Within PBE, ordered SnS1.75Se0.25 (R3m, rhombohedral) (-1% uniaxial strain along [0001]) is found to have a calculated VBM–CBM gap of 0.9 eV.

Within HSE03, Ta2S5 (Cmmm, orthorhombic) is found to have a calculated VBM–CBM gap of 0.0 eV.

TiSiC2 (R3m, rhombohedral) was studied in GW (G0W0@PBE), where its calculated VBM–CBM gap equals 1.7 eV.

Within SCAN, Hf3Ti4N7 (R-3m, rhombohedral) is found to have a calculated VBM–CBM gap of 0.0 eV.

Within LDA, a 2D form of HfSSe is found to have a calculated VBM–CBM gap of 0.5 eV.

ScTaO4 (P2_1/c, monoclinic) (on the lattice of YTaO4) was studied in PBE, where its calculated VBM–CBM gap equals 3.4 eV.

Within HSE03, a sheet of Hf3ZrSe8 (+3% uniaxial strain along a shortest lattice vector) is found to have a calculated VBM–CBM gap of 1.1 eV.

A 2D form of ordered Sb2S0.5Se2.5 was studied in rVV10, where its calculated VBM–CBM gap equals 0.5 eV.